Simulation summary

AlBe4Co (space group F-43m) by mBJ → onset of strong absorption (10 per μm) 0.940 eV, reflectance at 589 nm 48.62 %, refractive index at 589 nm 4.114, extinction coefficient at 589 nm 2.424, refractive index at 193 nm 1.669, extinction coefficient at 193 nm 2.471
CZn2 (space group Fm-3m) by B3LYP → onset of strong absorption (10 per μm) 2.094 eV, reflectance at 589 nm 33.10 %, refractive index at 589 nm 3.643, extinction coefficient at 589 nm 0.474, refractive index at 193 nm 2.408, extinction coefficient at 193 nm 2.368
Al2S2Te (space group I41md) by DFT-PBEsol → onset of strong absorption (10 per μm) 2.847 eV, reflectance at 589 nm 23.73 %, refractive index at 589 nm 2.900, extinction coefficient at 589 nm 0.000, refractive index at 193 nm 1.962, extinction coefficient at 193 nm 2.065
KNaPo (space group P4/nmm) by hybrid DFT (HSE06) → onset of strong absorption (10 per μm) 3.154 eV, refractive index at 193 nm 1.334, extinction coefficient at 193 nm 1.667
Zr2HfGeO8 (space group I-4), 1 + 1 superlattice by HLE17 → onset of strong absorption (10 per μm) 4.820 eV, reflectance at 589 nm 13.93 %, refractive index at 589 nm 2.191, extinction coefficient at 589 nm 0.000, refractive index at 193 nm 2.692, extinction coefficient at 193 nm 0.954
Al2Be8CoIr (space group P-4m2), superlattice period 2 + 2 by M08-SO → onset of strong absorption (10 per μm) 3.423 eV, reflectance at 589 nm 33.41 %, refractive index at 589 nm 3.740, extinction coefficient at 589 nm 0.000, refractive index at 193 nm 3.496, extinction coefficient at 193 nm 2.601
Pb3SnSeSTe2 (space group Cm), 1 + 1 superlattice by DFT-PBEsol → onset of strong absorption (10 per μm) 0.959 eV, reflectance at 589 nm 66.12 %, refractive index at 589 nm 5.675, extinction coefficient at 589 nm 4.739, refractive index at 193 nm 1.203, extinction coefficient at 193 nm 1.678
Ga2O8PV (space group P-4), superlattice period 1 + 1 by DFT (r2SCAN) → onset of strong absorption (10 per μm) 4.167 eV, reflectance at 589 nm 7.389 %, refractive index at 589 nm 1.747, extinction coefficient at 589 nm 0.000, refractive index at 193 nm 1.597, extinction coefficient at 193 nm 0.498
GeMg2O6Sn (space group C2/m), superlattice period 1 + 1 by evGW0@r2SCAN → onset of strong absorption (10 per μm) 5.997 eV, reflectance at 589 nm 8.588 %, refractive index at 589 nm 1.829, extinction coefficient at 589 nm 0.000, refractive index at 193 nm 2.097, extinction coefficient at 193 nm 0.213
AuC4CuRb2 (space group P4/mmm), superlattice period 3 + 3 by DFT (r2SCAN) → onset of strong absorption (10 per μm) 2.314 eV, reflectance at 589 nm 18.75 %, refractive index at 589 nm 2.523, extinction coefficient at 589 nm 0.098, refractive index at 193 nm 1.442, extinction coefficient at 193 nm 0.418
YZnAsO (space group P4/nmm) by r2SCAN+rVV10 → onset of strong absorption (10 per μm) 2.739 eV, reflectance at 589 nm 31.11 %, refractive index at 589 nm 3.523, extinction coefficient at 589 nm 0.008, refractive index at 193 nm 1.196, extinction coefficient at 193 nm 1.919
Mg2C3 (magnesium sesquicarbide) (space group C2/m) by LAK → onset of strong absorption (10 per μm) 3.198 eV, reflectance at 589 nm 23.69 %, refractive index at 589 nm 2.897, extinction coefficient at 589 nm 0.000, refractive index at 193 nm 1.343, extinction coefficient at 193 nm 1.219
AlGaS2Te (space group Pmm2), superlattice period 2 + 2 by DFT-PBEsol → onset of strong absorption (10 per μm) 2.608 eV, reflectance at 589 nm 26.02 %, refractive index at 589 nm 3.083, extinction coefficient at 589 nm 0.000, refractive index at 193 nm 2.054, extinction coefficient at 193 nm 1.899
AuLaO3 (space group Ama2) by DFT (r2SCAN) → onset of strong absorption (10 per μm) 2.835 eV, reflectance at 589 nm 19.98 %, refractive index at 589 nm 2.617, extinction coefficient at 589 nm 0.002, refractive index at 193 nm 1.999, extinction coefficient at 193 nm 0.932
LiNaS4Sc2 (space group P3m1), superlattice period 1 + 1 by hybrid DFT (HSE06) → onset of strong absorption (10 per μm) 3.626 eV, reflectance at 589 nm 18.73 %, refractive index at 589 nm 2.526, extinction coefficient at 589 nm 0.000, refractive index at 193 nm 2.212, extinction coefficient at 193 nm 1.758
As4HgMg4Zn (space group P3m1), superlattice period 2 + 2 by DFT (r2SCAN) → onset of strong absorption (10 per μm) 1.734 eV, reflectance at 589 nm 40.68 %, refractive index at 589 nm 4.214, extinction coefficient at 589 nm 1.109, refractive index at 193 nm 1.080, extinction coefficient at 193 nm 2.507